Calculated properties

formula	symmetry	system	method	remark	result
monoclinic gallium sesquioxide	-	magnesium–nitrogen complex (Mg_Ga–N_O), charge +3, spin 1/2, on the O site with 3 Ga at a mean 1.91 Å and the Ga site with 6 O at a mean 2.00 Å, about C1 symmetry, nucleus: Mg with 5 O at 1.93 to 2.17 Å, part of the defect, 2.62 Å from the atom with the most spin	DD-PBE0 on HSE06 geometries	-	net spin within the atom's Voronoi cell 0.005 electrons
elementary step cyclo[C(CH3)(SiH2)CHCHCHCH]* → cyclo[C(CH3)(SiH)CHCHCHCH]* + H* on Si-terminated HfSi (210), axes b < c < a	-	-	harmonic transition-state theory on RPBE//rev-vdW-DF2	-	log10 k_fwd (s⁻¹) at 200 °C 13.0; log10 k_fwd (s⁻¹) at 300 °C 13.1; log10 k_fwd (s⁻¹) at 400 °C 13.1; common logarithm of the rate constant of the back reaction in s⁻¹ per site, at 300 °C and unit coverages 9.8
single Ta atom adsorbed on Rh(111) at a biaxial strain of −3%	-	-	PBEsol	not checked against measurements	lowest-barrier direction's hop activation energy 0.340 eV
hexagonal close-packed titanium	-	interstitial helium atom, in the lowest-energy configuration along its migration path	r2SCAN	a rival form or path lies close; the same calculation in PBEsol missed its lab check	Ω_rel 6.9 Å3
indium monophosphide	-	interstitial arsenic atom, charge state q = 0, spin S = 1/2, defect density 1×10²⁰ cm⁻³, relaxation time approximation at 300 K	r²SCAN + T-matrix and Boltzmann transport	this method missed its lab check; leaves out scattering by the defect's spin or reorientation; its structure depends on the supercell's size	phonon frequency at 50% thermal conductivity accumulation 0.98 THz; phonon MFP at 50% thermal conductivity accumulation 160 nm
Fe_2 cluster on W(110) with a 1/2 ML (2×1) O overlayer in threefold hollows	-	best structure found, including reacted configurations	r²SCAN+rVV10	this method missed its lab check; it reacts with the surface, and a lower structure may well be missing	energy per atom to break the cluster up completely into isolated adatoms on the surface 0.21 eV; energy per atom relative to the bulk metal 1.15 eV; mean adsorption energy per atom relative to free atoms (positive = exothermic) 3.73 eV
CH2CH2CO adsorbed on the Ir(100) surface	-	-	rev-vdW-DF2	-	nearest-neighbour C_ads–Ir_surf distance 1.98 Å; nearest-neighbour O_ads–Ir_surf distance 2.15 Å; carbon–hydrogen bond length in the adsorbate 1.10 Å; longest C-C bond length in the adsorbate 1.55 Å; carbon–oxygen bond length in the adsorbate 1.26 Å
Hf(NEtMe)4 adsorbed on Ge(100)-(2×1), with one Cl on each dimer atom	-	adsorbed as the whole molecule, 0.39 per square nanometre	HSE06-D3//r²SCAN+rVV10	not checked against measurements; the gap nearly closes, so it's sensitive to the cell and method; at best metastable, as a reacted form is lower in r2SCAN+rVV10	adsorption energy, defined as E(adsorbate/surface) − E(surface) − E(free adsorbate) -0.71 eV
C on O's site with added H near the interface of amorphous SiO2 on amorphous InGaZnO4	-	2.5 Å into the amorphous InGaZnO4 from interface 2	r2SCAN	one site in one model; includes a wider rearrangement of the stack; an unsure charge correction; not checked against measurements	dissociation energy for release of a free H atom, defect charge q = +4 in both initial and final states 1.66 eV; dissociation energy for release of a free H atom, defect charge q = +2 in both initial and final states 2.49 eV
bare TiN(100)	-	etch step *NH2 + *NH → *N + NH3(g) (NH3 forming from NH2 and a neighbouring NH; once the site has reacted with 3 HF), 1.16 nm² cell	rev-vdW-DF2//r²SCAN+rVV10	not checked against measurements; a better way to the gas may need less; the reference surface relaxed to a lower form	energy to desorb the gaseous product 1.49 eV
the aqueous cleavage of the Si-O bond of Si(CH3)(OH)2-OSiH3 (a cluster model of a low-k organosilicate) by H2F3⁻	-	3 further explicit waters, etchant at 1 mol/L, associative path	ωB97M-V/C-PCM//B3LYP-D4	this method missed its lab check	Gibbs free energy of the product complex relative to the separated reactants at 25 °C 14.5 kJ/mol
nitrogen vacancy near the Al2SiO5/GaN(0001) interface	-	0.8 Å into the GaN from interface 2, the N face, (000-1), of GaN against Al2SiO5, total charge +1, reaction: among the atoms of the N vacancy + H2, a step that breaks Ga-H and Si-H and forms Ga-H and Si-H	r²SCAN + transition-state theory with a kT/h prefactor	one path at one site in one model; a more direct path may be much lower; not checked against measurements	log10(k_forward [s⁻¹]), ZPE included, at 125 °C 1.2; log10(k_forward [s⁻¹]), ZPE included, at 400 °C 6.2; log10 of the ZPE-corrected reverse rate constant in s⁻¹ at 125 °C 1.2; log10 of the ZPE-corrected reverse rate constant in s⁻¹ at 400 °C 6.2
the aqueous cleavage of the B-O bond of B(OH)F-OSi(OH)3 (a cluster model of borosilicate glass) by HF with H3PO4	-	3 further explicit waters, etchant at 1 mol/L, its parts already together, an alternative to the lowest path found, associative path	LC-ωPBE-D3(BJ)/SMD//B3LYP-D4	this method missed its lab check; rough, as a constrained structure stands in for a saddle	overall free-energy barrier ΔG‡ (25 °C, largest climb from the reactants or any earlier minimum) 53.4 kJ/mol
AlH(CH3) adsorbed on Al/Ni-terminated NiAl(110) precovered with 3.0 (EtCp) per nm²	-	1.64 nm² cell	RPBE//rev-vdW-DF2	the same calculation in rev-vdW-DF2 missed its lab check on clean surfaces; an adsorbed state may be short-lived; the clean surface's cell may differ in width	change in E_ads with respect to the pristine surface (positive = less strongly bound) 0.55 eV
one Cl adatom on unpassivated Si(100) with buckled Si–Si dimers in a p(2×2) arrangement	-	-	rev-vdW-DF2	not checked against measurements	adatom adsorption energy E_ads (gas-phase atom as zero, negative if bound) -3.855 eV
AlN(0001), with three F for every four top Al atoms	-	surface Al atom (bonded to 3 N, and to Br of the adsorbate; 1.8 Å below the adsorbate-free surface's top heavy atom) beside intact adsorbed HBr, coverage 1.00 per nm²	r²SCAN+rVV10	the slab has an unscreened polarization field; at best metastable, as a reacted form is lower; a bond of the surface opens	distance from Al to its nearest bonded N neighbour 1.86 Å; maximum Al–N bond length 1.89 Å; Al(surface)-Br(adsorbate) bond distance 2.46 Å
crystalline Si3Ge (P-4m2) with 1.9×10²⁰ cm⁻³ of N impurities at 0.521% Si-site occupancy	-	ordered alloy, periodic array of neutral dopants, site next to 4 Si, undoped r2SCAN lattice, site symmetry m, no SOC	TASK on r²SCAN geometries	not checked against measurements	ratio of doped to pristine conduction band velocity where EF would lie with one electron per dopant, corrected for the array's zone folding 0.92; fraction of spectral weight remaining in the unfolded conduction band at the one-electron-per-dopant filling level 76 %; projection of the conduction band onto N atoms at the Fermi energy for one electron per dopant atom 1.6 %; replaced-atom character of the undoped conduction band at the energy corresponding to a filling of one electron per dopant 0.2 %
α-cristobalite SiO2(101) surface with 2.4 OSi(CH3)3 and 2.4 OH groups per nm²	-	surface C atom (bonded to 3 H, and to C of the adsorbate; 1.0 Å below the adsorbate-free surface's top heavy atom) beside reacted CH2 (turned into C2H5 (with CH3 from the slab, on Si)), surface coverage 0.61 nm⁻²	r²SCAN+rVV10	one of several forms of this termination; other products may be lower	C-H bond distance 1.09 Å; d(C–C) to the adsorbate 1.53 Å
solid Cr(C13H14)(CO)3 (C13H14 has SMILES C=CCC1C(C)=Cc2ccccc21)	-	4 formula units per primitive cell of the P21/c molecular crystal	PBE0-D4//rev-vdW-DF2	the same calculation in rev-vdW-DF2 missed its lab check on differences between like compounds	electronic energy change on sublimation (no vibrational terms) 121.3 kJ/mol; approximate solid-to-gas enthalpy change at 298 K (static energy change − 2RT) 116.3 kJ/mol; ΔE_disp (D4 part of the static sublimation energy) 110.6 kJ/mol
monoclinic zirconium(IV) oxide	P2_1/c	vanadium at the zirconium position, charge -1, spin 1, about C1 symmetry, nucleus: V with 7 O at 2.02 to 2.33 Å, part of the defect and with the most spin	PBEsol on HSE06 geometries	transition-metal guests' couplings missed their lab check; the orbital term is left out, and may be large	A_iso(⁵¹V) -122 MHz; A_dip(⁵¹V) (A∥ = A_iso + 2A_dip) 22.9 MHz
transition state 1 in the aqueous-phase Ti–O scission of the TiO2 model cluster TiF3-OTi(OH)3 by HF	-	3 further explicit waters, etchant at 1 mol/L, a path on which the metal first binds the new group; at this point: Ti-F forms and H transfer	ωB97M-V/SMD//B3LYP-D4	-	Ti-O Wiberg bond order (bond to the leaving group) 1.06; IAO charge on the central Ti atom 1.62 e; IAO partial charge of the leaving oxygen atom -0.70 e; Wiberg bond order (WBO) of the forming titanium–fluorine bond 0.05
chromium substituting for gallium at the 180-degree domain wall on (21-30) in wurtzite GaN	-	IDB* domain wall, kink-to-kink distance 2½ cells, step carried by the kinks already present, charge state q = 0, planar defect density of 1 per 87 Å² of wall	LDA on r²SCAN+rVV10 geometries	not checked against measurements; one structure has almost no gap	energy barrier for the domain wall to step through the defect in the easier direction 0.986 eV; domain-wall step barrier through the defect, harder direction 1.007 eV; overall energy barrier for the domain wall to pass the defect, easier direction 1.449 eV; maximum cumulative energy rise as the domain wall passes the defect, harder direction 1.453 eV
amorphous In-Ga-Zn oxide (In:Ga:Zn = 1:2:1)	-	O vacancy with one H 3.7 Å away (charge 0; as H on metal; the missing O was bonded to 1 In and 2 Ga; the metals nearest to the vacant site are In at 1.7 Å, Ga at 1.8 Å, In at 2.7 Å, Ga at 2.8 Å and Ga at 3.2 Å)	LAK on r²SCAN geometries	not checked against measurements; a learned potential made the glass; it may ionize in a larger cell; this form is never the stable one in HSE06	standard deviation of the full EPR spectrum due to In, Ga and H hyperfine splittings 226.7 mT; square root of the second central moment of the full EPR spectrum due to In, Ga and H hyperfine interactions without the nucleus contributing most 42.0 mT; PR_spin (fraction of cell, ≈170 atoms) 0.056
bixbyite yttrium sesquioxide	-	vacancy-assisted diffusion of substitutional calcium on yttrium sites, path: the lowest for long-range travel, charge -4	HSE06	the pair may not be bound; a rival form or path lies close; not checked against measurements	migration volume (positive if pressure raises the barrier) -0.9 Å3; strain derivative of the migration barrier for biaxial strain in the (001) plane (tensile positive), minimum over orientations -52 meV/%; rate of change of the diffusion barrier with equibiaxial tensile strain in the (001) plane, highest value over orientations 103 meV/%; (∂Em/∂ε)_min over orientations, uniaxial stress along [110], tension positive -55 meV/%; (∂Em/∂ε)_max over orientations, uniaxial stress along [110], tension positive 99 meV/%